Compound; System; Method; Remark; Result
amorphous multicomponent oxide with In, Ga and Zn cations in a mole ratio of 1:4:1; O atom (neighbours Ga at 1.80 Å (which has 4 O), Ga at 1.86 Å (4 O), In at 2.50 Å (6 O)), no defects, quench #1, broadening = 1 eV, energy calibrated to expt. ZnO peak; r²SCAN with half a core hole; "such values missed their lab check; a learned potential made the glass"; "leading-edge position of the O K-edge XAS at σ_abs = 0.25 Mb 532.11 eV; center of gravity of the O K-edge absorption from 528 to 548 eV 538.67 eV; O K-edge NEXAFS peak position (1st of 3) 533.9 eV; O K-edge NEXAFS peak energy (2nd peak out of 3) 537.3 eV; O K-edge absorption peak energy (3rd of 3 peaks) 545.7 eV"
indium gallium oxide (amorphous, 1 In per 5 Ga); "O atom (neighbours Ga at 1.75 Å (which has 4 O), Ga at 1.76 Å (4 O); 1.56 Å from the defect) at an O vacancy (charge +2; the missing O was bonded to 2 Ga; nearest metals Ga at 2.7 Å, Ga at 2.7 Å, Ga at 2.9 Å, Ga at 2.9 Å and Ga at 3.4 Å), convolved with a 1 eV broadening function, energies calibrated on the observed peak of ZnO"; r²SCAN with a full core hole; "such values missed their lab check; a learned potential made the glass; includes a lasting rearrangement of the glass"; "leading-edge position of the O K-edge XAS at σ_abs = 0.25 Mb 531.44 eV; center of gravity of the O K-edge absorption from 528 to 548 eV 538.71 eV; O K-edge NEXAFS peak position (1st of 4) 533.5 eV; O K-edge NEXAFS peak energy (2nd peak out of 4) 536.8 eV; O K-edge absorption peak energy (3rd of 4 peaks) 544.6 eV; position of the 4th of 4 absorption peaks at the O K edge 547.4 eV"
InGaZnO4 quenched into the amorphous state at 3 K ps⁻¹; O atom (neighbours Ga at 1.84 Å (which has 4 O), Ga at 1.97 Å (5 O), In at 2.15 Å (6 O)), no defects, quench #8, broadening = 1 eV, energy calibrated to expt. ZnO peak; r²SCAN with half a core hole; "such values missed their lab check; a learned potential made the glass"; "leading-edge position of the O K-edge XAS at σ_abs = 0.25 Mb 532.03 eV; center of gravity of the O K-edge absorption from 528 to 548 eV 539.13 eV; O K-edge NEXAFS peak position (1st of 4) 534.4 eV; O K-edge NEXAFS peak energy (2nd peak out of 4) 537.1 eV; O K-edge absorption peak energy (3rd of 4 peaks) 539.8 eV; position of the 4th of 4 absorption peaks at the O K edge 543.5 eV"
indium zinc oxide (amorphous, 1 In per 2 Zn); O atom (neighbours Zn at 1.90 Å (which has 5 O), Zn at 1.99 Å (5 O), In at 2.12 Å (6 O), In at 2.27 Å (5 O)), no defects, quench #7, broadening = 1 eV, energy calibrated to expt. ZnO peak; r²SCAN with a full core hole; "such values missed their lab check; a learned potential made the glass"; "leading-edge position of the O K-edge XAS at σ_abs = 0.25 Mb 532.13 eV; center of gravity of the O K-edge absorption from 528 to 548 eV 538.69 eV; O K-edge NEXAFS peak position (1st of 4) 535.2 eV; O K-edge NEXAFS peak energy (2nd peak out of 4) 536.6 eV; O K-edge absorption peak energy (3rd of 4 peaks) 542.7 eV; position of the 4th of 4 absorption peaks at the O K edge 547.2 eV"